Simulation summary

Ga5Al3As6Sb2 (Pm), neutral Al on the Sb site (next to 1 Al and 3 Ga), 32-atom supercell | DFT-LDA | computed energy gap between occupied and unoccupied states: 0.000 eV